We ran HSE06 ΔSCF on r²SCAN+rVV10 geometries on a surface Hf atom (bonded to 6 O, and to O of the adsorbate; 1.8 Å below the adsorbate-free surface's top heavy atom) beside the adsorbed product of the step O-H* + O-Hf(OMe)3* → (O)2Hf(OMe)2* + MeOH (earlier: Hf(OMe)4 monomer binds at O-H and loses OMe as MeOH) on hydroxylated monoclinic HfO2(-111), with 2.3 terminal OH and 2.3 bridging OH per nm² (coverage 0.76 per nm²) (remark: its lab check passed, but had no case like this; the product may have lower forms; less sure for a transition metal in a compound) and found that its Hf 4f7/2 relative binding energy (substrate line set to zero) is 0.10 eV.

We ran r²SCAN ΔSCF on r²SCAN+rVV10 geometries on a Hf atom (in Cl3Hf; bonded to 3 Cl, and to 2 O of the surface) of the adsorbed product of the step O-H* + HfCl4 → O-HfCl3* + HCl on OH-terminated amorphous SiO2 (4.1 OH nm⁻²) (coverage 0.69 per nm²) (remark: not checked against measurements; one small patch, and a learned potential made the glass; the surface is metastable, as it has a lower form; the product may have lower forms; less sure for a transition metal in a compound) and found that its XPS chemical shift of Hf 4f7/2 vs. Hf bonded to 4 Cl in HfCl4(g) is -1.06 eV, its initial-state contribution to the Hf 4f7/2 core-level shift relative to Hf bonded to 4 Cl in gas-phase HfCl4 is -0.48 eV and its electronic relaxation part of the hafnium 4f7/2 XPS shift, referenced to Hf attached to 4 Cl in HfCl4 vapour is -0.58 eV.